B2GP-PLYP-D3(BJ)//ωB97X-D3(BJ) gives the gas-phase dissociative electron attachment e⁻ + ScH(tBu)2 → ScH(tBu)⁻ + tBu (remark: not checked against measurements) a thermochemical reaction threshold ΔE(0 K) of 2.10 eV. r2SCAN-D4//ωB97X-D3(BJ) gives the gas-phase dissociative ionization e⁻ + MgCp(SiMe3) → Mg(SiMe3)⁺ + Cp + 2 e⁻ (remark: not checked against measurements) a thermochemical reaction threshold ΔE(0 K) of 9.34 eV. r2SCAN-D4//ωB97X-D3(BJ) predicts that the gas-phase DEA channel MoCl5(py) + e⁻ → MoCl5⁻ + py (py: pyridine) (remark: not checked against measurements) has a thermochemical reaction threshold ΔE(0 K) of -2.78 eV. CCSD(T)//ωB97X-D3(BJ) gives the gas-phase dissociative ionization e⁻ + NbEtF4 → NbF4 + C2H5⁺ + 2 e⁻ (remark: not checked against measurements) a thermochemical reaction threshold ΔE(0 K) of 10.37 eV. CCSD(T)//ωB97X-D3(BJ) gives the Cl-loss channel forming TaCl4(AsH3)⁻ in DEA to gaseous TaCl5(AsH3) (remark: not checked against measurements) a thermochemical reaction threshold ΔE(0 K) of 1.73 eV. B2GP-PLYP-D3(BJ)//ωB97X-D3(BJ) predicts that the gas-phase ion-pair formation e⁻ + Zr(NMe2)(OH)3 → Zr(OH)3⁻ + NMe2⁺ (rearranged) + e⁻ (remark: not checked against measurements) has a thermochemical reaction threshold ΔE(0 K) of 9.20 eV. CCSD(T)//ωB97X-D3(BJ) predicts that the gas-phase dissociative electron attachment e⁻ + NiCp(OH) → Ni(OH)⁻ + Cp (remark: not checked against measurements; a ground state's spin is unsure) has a thermochemical reaction threshold ΔE(0 K) of 2.84 eV. PBE0-D3(BJ)//ωB97X-D3(BJ) gives the gas-phase dissociative ionization e⁻ + Co(CO)(NO)(py) → Co(NO)(py)⁺ (rearranged) + CO + 2 e⁻ (py: pyridine) (remark: not checked against measurements; a ground state's spin is unsure) a thermochemical reaction threshold ΔE(0 K) of 7.21 eV. r2SCAN-D4//ωB97X-D3(BJ) gives the gas-phase dissociative electron attachment e⁻ + SeCl(NEt2) → Se(NEt2)⁻ + Cl (remark: not checked against measurements) a thermochemical reaction threshold ΔE(0 K) of 1.17 eV. B2GP-PLYP-D3(BJ)//ωB97X-D3(BJ) gives the gas-phase ion-pair formation e⁻ + SbMe2(NHtBu) → SbMe(NHtBu)⁺ + CH3⁻ + e⁻ (remark: not checked against measurements) a thermochemical reaction threshold ΔE(0 K) of 8.68 eV. CCSD(T)//ωB97X-D3(BJ) gives the gas-phase dissociative ionization e⁻ + Mo(CO)3(PH3) → Mo(CO)2(PH3) + CO⁺ + 2 e⁻ (remark: not checked against measurements) a thermochemical reaction threshold ΔE(0 K) of 15.86 eV. ωB97M-V//ωB97X-D3(BJ) predicts that non-attaching electron-impact ion-pair formation WOCl4(py) → WCl4(py)⁺ + O⁻ in the gas phase (py: pyridine) (remark: not checked against measurements) has a thermochemical reaction threshold ΔE(0 K) of 11.51 eV. CCSD(T)//ωB97X-D3(BJ) gives the gas-phase dissociative electron attachment e⁻ + Nb(vinyl)Cl4 → Nb(vinyl)Cl3 + Cl⁻ (remark: not checked against measurements; some of this molecule's thresholds have a large triples correction) a thermochemical reaction threshold ΔE(0 K) of -0.39 eV. CCSD(T)//ωB97X-D3(BJ) predicts that gas-phase negative ion formation via e⁻ + MoF2Cl4 → MoFCl4 + F⁻ (remark: not checked against measurements; some of this molecule's thresholds have a large triples correction) has a thermochemical reaction threshold ΔE(0 K) of -0.44 eV. B2GP-PLYP-D3(BJ)//ωB97X-D3(BJ) gives the gas-phase ion-pair formation e⁻ + Ti(OMe)4(SMe2) → Ti(OMe)4⁻ + Me2S⁺ + e⁻ (remark: not checked against measurements) a thermochemical reaction threshold ΔE(0 K) of 8.75 eV. B2GP-PLYP-D3(BJ)//ωB97X-D3(BJ) gives the gas-phase dissociative electron attachment e⁻ + Te(tBu)Cl → Te(tBu)⁻ + Cl (remark: not checked against measurements) a thermochemical reaction threshold ΔE(0 K) of 0.93 eV. r2SCAN-D4//ωB97X-D3(BJ) gives the gas-phase ion-pair formation e⁻ + Pt(NH2)(acac) → Pt(NH2)⁺ + acac⁻ + e⁻ (acac: acetylacetonato) (remark: not checked against measurements) a thermochemical reaction threshold ΔE(0 K) of 9.57 eV. r2SCAN-D4//ωB97X-D3(BJ) predicts that the gas-phase dissociative ionization e⁻ + VCpF → VF + Cp⁺ + 2 e⁻ (remark: not checked against measurements) has a thermochemical reaction threshold ΔE(0 K) of 12.67 eV. CCSD(T)//ωB97X-D3(BJ) predicts that the gas-phase ion-pair formation e⁻ + Co(EtCp)H → CoH⁺ + EtCp⁻ + e⁻ (remark: not checked against measurements) has a thermochemical reaction threshold ΔE(0 K) of 9.83 eV. PBE0-D3(BJ)//ωB97X-D3(BJ) predicts that the gas-phase ion-pair formation e⁻ + Zr(SiH3)(NMe2)3 → Zr(NMe2)3⁺ + SiH3⁻ + e⁻ (remark: not checked against measurements) has a thermochemical reaction threshold ΔE(0 K) of 6.65 eV. PBE0-D3(BJ)//ωB97X-D3(BJ) gives the gas-phase ion-pair formation e⁻ + YPhCl2 → YPhCl⁺ + Cl⁻ + e⁻ (remark: not checked against measurements) a thermochemical reaction threshold ΔE(0 K) of 7.54 eV. PBE0-D3(BJ)//ωB97X-D3(BJ) predicts that the gas-phase dissociative ionization e⁻ + Ti(NCO)(NMe2)3 → Ti(NMe2)3 + NCO⁺ + 2 e⁻ (remark: not checked against measurements) has a thermochemical reaction threshold ΔE(0 K) of 16.62 eV. ωB97M-V//ωB97X-D3(BJ) predicts that the gas-phase dissociative ionization e⁻ + CoH(cod) → Co(cod)⁺ + H + 2 e⁻ (cod: 1,5-cyclooctadiene) (remark: not checked against measurements; the double hybrid and the other functionals disagree; a ground state's spin is unsure) has a thermochemical reaction threshold ΔE(0 K) of 7.93 eV. PBE0-D3(BJ)//ωB97X-D3(BJ) gives the gas-phase dissociative ionization e⁻ + Sc(NMe2)3 → Sc(NMe2)2⁺ + NMe2 + 2 e⁻ (remark: not checked against measurements) a thermochemical reaction threshold ΔE(0 K) of 8.86 eV.